## amorphous HfO2 with 6.7×10¹⁴ OH/cm², tricarbonyl(trimethylenemethane)ruthenium adsorbed on a full inhibitor layer of trimethoxy(propyl)silane (bound by Si(nPr)(OMe)3 + H* → SiC5H13O2* + CH4O; 2.5 per nm²), 1.19 nm² cell
HSE06-D3(BJ)//r2SCAN+rVV10 results
remark: not checked against measurements; one patch of a glass that a learned potential made
E_ads of the molecule (negative = bound): -0.51 eV

## adlayer of atomic P on Ru/Si-terminated CsCl-type RuSi(110), 0.97 nm² cell
optB88-vdW//rev-vdW-DF2 results
remark: not checked against measurements; lies above a mixture of thinner and denser layers in rev-vdW-DF2
ΔE_f per adsorbate at 12.3 nm^-2 vs. PH3(g) and H2(g), mean: -0.51 eV

## dried amorphous SiO2 surface with strained, exposed Si and a free OH density of 1.4 nm⁻², surface Si atom (bonded to 3 O, and to O of the adsorbate; 1.3 Å below the adsorbate-free surface's top heavy atom) beside reacted CO2 (inserted into a surface Si-O bond), coverage 0.69 per nm²
HSE06 ΔSCF on r2SCAN+rVV10 geometries results
remark: its lab check passed, but had no case like this; one small patch, and a learned potential made the glass; the surface is metastable, as it has a lower form; other products may be lower
Si 2p3/2 core-electron binding energy (CEBE) from the adsorbate-free substrate's vacuum level on a scale anchored to one measured line: 108.79 eV
Si 2p3/2 chemical shift referenced to the substrate's own Si 2p3/2 line: -0.06 eV

## surface reaction MoO(OH)Br2_ads → MoOBr2_ads + OH_ads over Mo(110)
rev-vdW-DF2 results
remark: this method puts whole depositions too far uphill
energy change of the surface reaction, each species adsorbed on its own: -0.02 eV

## P42/nmc tetragonal HfO2:(La,F), La on 6.25% of cation sites, F on 3.12% of anion sites, stress-free, one quasi-random Hf30La2O62F2 cell
LDA results
remark: the same calculation in r2SCAN+rVV10 missed its lab check
total energy difference with respect to the polar Pca2_1 polymorph: 47.5 meV per formula unit

## amorphous In-Ga-Zn oxide (In:Ga:Zn = 5:1:3), O atom (bonded to 2 Ga and 2 Zn; 3.93 Å from the defect) at an O vacancy (charge 0; the missing O was bonded to 1 Ga and 2 Zn; nearest metals Ga at 1.6 Å, Zn at 1.7 Å, Zn at 1.8 Å, In at 3.0 Å and Ga at 3.4 Å)
r²SCAN results
remark: such values missed their lab check; a learned potential made the glass
C_Q (e²qQ/h) of ¹⁷O: 3.20 MHz
electric-field-gradient (EFG) asymmetry η: 0.74

## 3C-silicon carbide, Y_Si center, charge -1
HSE results
remark: from a small supercell, whose images affect the defect strongly
onsite force constant Φ_ii of the yttrium atom along any direction: 22.4 eV/Å²

## Si3H8 adsorbed on Si-terminated C54-TiSi2(111)
detailed balance with unit sticking on optB88-vdW//rev-vdW-DF2 results
remark: the same calculation in rev-vdW-DF2 missed its lab check on binding energies; some starts fell apart, so it may be short-lived
log10 of the desorption rate constant in s⁻¹ at 200 °C: 10.7
log10 of the desorption rate constant in s⁻¹ at 300 °C: 12.0
log10 of the desorption rate constant in s⁻¹ at 400 °C: 12.9

## the reaction CH2NH2* → CHNH2* + H* on Si-terminated IrSi(011) (axes b < a < c)
rev-vdW-DF2 results
remark: not checked against measurements
energy change of the surface reaction, each species adsorbed on its own: 0.27 eV

## corundum-type gallium(III) oxide, Ge_Ga center, charge +1
PBEsol (partly with r2SCAN force constants) + T-matrix results
remark: not checked against measurements; the defect's scattering is probably a little low; a weak resonance can come from the cell's size
phonon-scattering resonance frequency f_res: 3.5 THz

## monoclinic (P21/c) ZrO2 with Ti on 6.25% of the cation sites, clamped to the polar phase's (001) plane at -3% biaxial strain, in its own lowest orientation, one quasi-random Zr30Ti2O64 cell
LDA results
remark: not checked against measurements
energy difference from the polar Pca2_1 film, E − E_film(Pca2_1): -34.1 meV per formula unit

## trivalent Si center back-bonded to two N atoms and one O atom near the Si(001)/Si4O5N2 interface, 4.1 Å into the amorphous Si4O5N2 from interface 1, total charge 0, reaction: Si• + HF → Si-F + H
HSE results
remark: one path at one site in one model; not checked against measurements
forward barrier height: 2.10 eV
reverse reaction barrier: 1.57 eV
reaction energy: 0.53 eV

## amorphous GaZnO_x (Ga/Zn = 1/5), Zn atom (bonded to 4 O at 1.83 to 2.03 Å), defect-free, quenched sample 2
r2SCAN with semicore states results
remark: such values missed their lab check; a learned potential made the glass; the sign means little, as η is near 1
⁶⁷Zn NMR quadrupolar coupling parameter C_Q: -25.8 MHz

## the Σ31 (7-32)[11-2] symmetric tilt grain boundary in bcc Nb
LAK + Landauer transport results
remark: the same calculation in r2SCAN missed its lab check
RA product: 0.552 fΩ m²
electron reflection coefficient R (mean): 50.9 %
area-normalised Landauer conductance, G/A: 0.9208 ×10¹⁵ S/m²

## acidic Si–O hydrolysis (cluster: Si(CH3)2F-OSiH3, model for: low-k SiCOH, etchant: aq. H3O⁺), 3 further explicit waters, etchant at 1 mol/L, associative path
PBE0-D3(BJ)/SMD//B3LYP-D4 results
remark: this method missed its lab check; probably too high, as the hydronium must stay beside the bond
effective activation Gibbs energy at 25 °C (maximum rise above the lowest preceding minimum, reactants included): 99.4 kJ mol⁻¹
lg(k/s⁻¹) per bond from Eyring theory at 25 °C and c(etchant) = 1 mol/L: -4.6

## pristine W(110), reaction MoCl5 → MoCl4* + Cl* at a full inhibitor layer of 1-hexyne (bound by BuCCH → C6H9* + ½ H2; 5.4 per nm²), 1.48 nm² cell, gas at 10 Pa
transition-state theory on rev-vdW-DF2//r2SCAN+rVV10 results
remark: not checked against measurements; an unconfirmed saddle; the top may be a constrained point on the way into the layer; with estimated vibrations
log10 of the backward rate constant (s⁻¹) at 400 °C: 7.7

## diamond cubic Si (Fd-3m), As on Si's site next to interstitial C, net spin 0 μB at charge +1 and 1 μB at charge 0, in a metastable form at charge 0
HSE results
remark: such energies were too low in their lab check
E_em for electron capture at q = +1 (vertical, if radiative): 0.33 eV
Franck-Condon photoionization energy for electron release from charge 0: 0.53 eV
E_em for hole capture at q = 0 (vertical, if radiative): 0.61 eV
E_abs for hole photoemission to the valence band from q = +1 (vertical): 0.81 eV

## gas-phase reaction MoCpEt(CO)3 → MoCp(CO)3 + Et
CCSD(T)//PBE0-D3(BJ) results
bond dissociation enthalpy, ΔH_298: 187.1 kJ mol⁻¹

## one Mn atom on free-standing pristine monolayer h-BN, at 4% biaxial tension, where it lands
r2SCAN+rVV10 results
QTAIM charge of Mn: 0.05 e
Hirshfeld-partitioned spin magnetization on Mn: 5.01 μB
total spin moment M_tot: 5 μB
nearest-neighbour Mn–N distance: 3.44 angstrom
nearest-neighbour Mn–B distance: 3.69 angstrom

## perovskite CaZrO3, (001) film at -1% biaxial strain, space group P21/m, pseudocubic axes a ≤ b
PBEsol on r2SCAN+rVV10 geometries results
remark: this method missed its lab check
a-axis high-frequency permittivity ε_∞: 4.71
ε_∞ along b: 4.62
optical-frequency dielectric constant for E ∥ c: 4.72

## gas-phase dissociative ionization e⁻ + VCl3(NHMe) → VCl3 + NHMe⁺ (rearranged) + 2 e⁻
ωB97M-V//ωB97X-D3(BJ) results
remark: not checked against measurements
reaction threshold energy from thermochemistry at 0 K: 8.61 eV

## divacancy formed by removing two adjacent S atoms from the same plane of a free-standing GaS monolayer
rev-vdW-DF2 results
q at E_F = E_VBM + E_g/2: 0.00 e

## copper (Fm-3m), atomic N adsorbate on the (111)-oriented surface, unreconstructed, with the A step (close-packed, with a square microfacet), on the vicinal (557) surface with terraces 12.4 Å wide, one N per 7.6 Å of step
RPBE on rescaled PBEsol geometries results
remark: not checked against measurements
E_terrace − E_step (total energies at the most stable site of each kind, positive if the step is preferred): 0.51 eV
change in step energy per unit length on moving N from the terrace to the step: -66 meV/Å
log₁₀(θ_step/θ_terrace) for the most favorable step and terrace sites in the dilute Boltzmann limit at 25 °C: 8.7
log₁₀(θ_step/θ_terrace) for the most favorable step and terrace sites in the dilute Boltzmann limit at 200 °C: 5.5
log₁₀(θ_step/θ_terrace) for the most favorable step and terrace sites in the dilute Boltzmann limit at 400 °C: 3.8

## NH3 oxidative addition at Rh(Me-amd)(CO) forming RhH(Me-amd)(NH2)(CO) in the gas phase, Me-amd: N,N'-dimethylacetamidinate
r2SCAN-D4//ωB97X-D3(BJ) results
remark: the same calculation in ωB97M-V missed its lab check on activation energies
activation enthalpy at 298 K relative to the separated reactants on the singlet surface: -25.9 kJ mol⁻¹